{"formula": "ordered W0.6Mo0.4 (010)", "sg": "Fmmm", "case": "d_slab = 6.7 Å", "xc": "GGA-PBEsol", "near-Fermi-level density of states (DOS, window half-width ≈ 0.2 eV) [states/eV per atom]": 0.959}